DFT results

At the r2SCAN level, Ge [Fd-3m] (in compression along [110], other stresses relaxed) shows a shortest Ge–Ge bond length at peak stress among bonds present in the unstrained crystal of 2.39 angstrom and a largest separation of initially neighboring germanium atoms at the highest stress reached of 2.44 angstrom.